DFT results

MgCd2HgSe4 (Pmm2) by r2SCAN -> lattice constant a 4.321 Å, lattice constant b 8.608 Å, lattice constant c 6.101 Å